DFT results

The etch step (*O)2Si(OH)2 + H2O(g) → (*O)Si(OH)3 + *OH (H2O breaking the Si-O back bond; once the site has reacted with 1 H2O) on α-cristobalite SiO2(101) with 4.9 NH2 per nm² (1.63 nm² cell) was studied in transition-state theory on r²SCAN+rVV10 (remark: this method missed its lab check on barriers; the surface is metastable, as it has a lower form), where its log10 of the reaction rate per free site in s⁻¹ from the gas phase at 1 Torr and 25 °C equals -14.8, its log10 of the reaction rate per free site in s⁻¹ from the gas phase at 1 Torr and 250 °C equals -7.9, its log10 of the reaction rate per free site in s⁻¹ from the gas phase at 1 Torr and 600 °C equals -4.1, its log₁₀ of the surface reaction rate constant k (s⁻¹) from the adsorbed state at 25 °C equals -12.3, its log₁₀ of the surface reaction rate constant k (s⁻¹) from the adsorbed state at 250 °C equals -1.9 and its log₁₀ of the surface reaction rate constant k (s⁻¹) from the adsorbed state at 600 °C equals 3.7.

A Sr atom occupying a B lattice site in zinc-blende BAs was studied in DFT-HSE06, where its nearest-neighbor Sr-As distance (charge state +1) equals 2.52 Å, its Sr off-site displacement, q = +1 equals 0.97 Å, its nearest-neighbor Sr-As distance (charge state 0) equals 2.56 Å, its Sr off-site displacement, q = 0 equals 0.95 Å, its nearest-neighbor Sr-As distance (charge state -1) equals 2.61 Å and its Sr off-site displacement, q = -1 equals 0.95 Å.

the conversion of surface-bound BH3 to surface-bound BH2 and one H adatom on Mo(110) with acac preadsorbed at an areal density of 2.3 nm⁻² (1.75 nm² cell, acac: acetylacetonate) was studied in RPBE//rev-vdW-DF2 (remark: the layer has a lower arrangement that the search missed; the barrier may be too high, as the path starts above the reactants' lowest state; the clean surface's cell may differ in width), where its change in apparent activation energy relative to the clean surface, both measured from the gas phase equals 0.33 eV.

tungsten-doped Zn2SnO4 (P4122) with W substituting on 3.12% of Zn sites (7.7×10²⁰ cm⁻³) (periodic array of neutral dopants, site beside 6 O, at the undoped r2SCAN lattice, site symmetry 2, no spin-orbit coupling) was studied in DFT-r2SCAN (remark: not checked against measurements), where its mean energy of the majority-spin W d level in the conduction band relative to the VBM equals 2.50 eV, its onset of the majority-spin W d-derived states in the conduction band above the VBM equals 2.27 eV, its top of the tungsten d level, majority spin, in the conduction band, above the valence band edge equals 2.66 eV, its occupation of the majority-spin W d level in the conduction band equals 100 % and its W weight of the majority-spin W d level in the conduction band equals 74 %.

a 5-atom In cluster on bare β-Si3N4(0001) (lowest form found, unreacted with the surface) was studied in DFT-PBEsol (remark: the same calculation in r2SCAN+rVV10 missed its lab check; the surface is metastable, as it has a lower form), where its energy released per atom when isolated adatoms aggregate into the cluster (positive if exothermic) equals 0.35 eV, its reaction energy for cluster(N) → cluster(N−1) + isolated adatom, all adsorbed equals 0.60 eV, its mean adsorption energy per atom relative to free atoms (positive = exothermic) equals 3.31 eV and its dissociation energy into adsorbed 3-atom and 2-atom clusters equals 0.44 eV.

Within DFT-r2SCAN, an O atom (bonded to 2 Ga and 1 Zn at 1.87 to 2.04 Å) in a-In–Ga–Zn–O with cation ratio In:Ga:Zn = 1:4:1 (defect-free, quenched sample 5) (remark: such values missed their lab check; a learned potential made the glass) is found to have a NQCC C_Q for ¹⁷O of -3.40 MHz and an asymmetry η_Q of the quadrupole coupling tensor of 0.48.

Li_i at the C-terminated core of the 30° Shockley partial of a basal-plane dislocation in SiC (space group No. 186) (4H polytype, Burgers vector 1/3⟨1-100⟩, line along ⟨11-20⟩, glide plane (0001), core structure: glide set, with its core atoms paired along the line, one defect per 12.3 Å of line) was studied in DFT-r2SCAN, where its d_NN(Li) at the dislocation core, q = +1 equals 2.15 Å, its q_Löwdin(Li) at the dislocation core, defect charge q = +1 equals 0.80 e, its distance of the lowest-energy site from the dislocation core centre, charge state +1 equals 0.7 Å and its percentage excess in Voronoi volume, in the pristine core, at its preferred site in charge state +1 equals 1.5 %.

Within r²SCAN+rVV10 with HSE06 band edges, a Bi atom occupying a Sb lattice site in Al2SbAs (space group No. 115) (an ordered alloy) is found to have a sole stable charge state of 0.00 e.